Calculated properties

r2SCAN+rVV10 gives KAmS₂ (R3̄m) an electronic density of states N(EF) with SO coupling of 0.60 per eV per atom.
r2SCAN gives LiAg5F8 (C2) a magnetic moment of 0.00 μB per atom.
HSE06 predicts that Tc2O3F2 (P-1) has a calculated lowest direct bandgap of 2.39 eV.
r2SCAN predicts that Sc₆HfIn (P4/mmm) has a Sc 3d partial density of states at the Fermi level per eV per Sc atom of 0.79, a Hf 5d partial density of states at the Fermi level per eV per Hf atom of 1.30, an In 5s partial density of states at the Fermi level per eV per In atom of 0.011 and an In 5p partial density of states at the Fermi level per eV per In atom of 0.14.
r2SCAN gives Hf2AuAl (P4/mmm) a dNN(Hf–Al) of 2.95 Å and a dNN(Hf–Au) of 2.96 Å.
r2SCAN shifted to the HSE06 gap gives K₂SrPa₂O₇ (I4/mmm) a static refractive index n(0) of 1.83, an optical permittivity ε_opt of 3.35, a 589 nm refractive index of 1.86, a static electronic birefringence of 0.056, a birefringence Δn at 589 nm of 0.058 and an Abbe number (νd) of 40.
r2SCAN shifted to the HSE06 gap gives K₃DyV₂O₈ (P3̄m1) (remark: 4f levels left out) a direct optical absorption onset E_onset at 1 μm⁻¹ of 5.10 eV, a calculated blueshift of the absorption onset from the bandgap of 0.12 eV, a direct optical absorption onset E_onset at 10 μm⁻¹ of 5.39 eV, an α at 589 nm (direct transitions only) of 0.00 per μm and a maximum theoretical PV efficiency for a 0.5-micrometer-thick absorber (direct absorption only) of 0.0 %.
r2SCAN+rVV10 gives RbTlSrCl₆ (P3̄1c) a ΔE_hull of 55 meV atom⁻¹, an E_coh of 3.33 eV/atom, a calculated density of 3.27 g/cm^3 and a formation energy per atom including spin-orbit coupling of -1.875 eV/atom.